Simulation summary

Q: What does PBEsol give for monoclinic NiPtCd₂Al₈ [P2/m]?
A: The d_min(Pt–first shell) is 2.459 Å and the longest center-to-vertex distance in the Pt coordination polyhedron is 2.590 Å.

Task: estimate the PBE result for Mn3Co2Pt5 [P2/m].
Answer: d_min(Pt–first shell) 2.675 Å and longest center-to-vertex distance in the Pt coordination polyhedron 2.904 Å

Q: What does PBEsol give for PtCu3Al6 [Pm]?
A: The d_min(Pt–first shell) is 2.479 Å and the longest center-to-vertex distance in the Pt coordination polyhedron is 2.878 Å.

Q: What does PBEsol give for monoclinic PtVGeSi [Pm]?
A: The d_min(Pt–first shell) is 2.375 Å and the longest center-to-vertex distance in the Pt coordination polyhedron is 3.260 Å.

Task: estimate the r2SCAN result for monoclinic ordered PtSi₀.₇₅Ge₀.₂₅ [Pm].
Answer: d_min(Pt–first shell) 2.401 Å and longest center-to-vertex distance in the Pt coordination polyhedron 3.015 Å

Q: What does PBE give for monoclinic ordered PtNiGe₀.₅Si₁.₅ [Pm]?
A: The d_min(Pt–first shell) is 2.377 Å and the longest center-to-vertex distance in the Pt coordination polyhedron is 2.919 Å.

Task: estimate the PBEsol result for monoclinic Ir₂PtNiSi₄ [Pm].
Answer: d_min(Pt–first shell) 2.387 Å and longest center-to-vertex distance in the Pt coordination polyhedron 2.950 Å

Task: estimate the PBEsol result for Co2PtNiSi4 [Pm].
Answer: d_min(Pt–first shell) 2.378 Å and longest center-to-vertex distance in the Pt coordination polyhedron 2.808 Å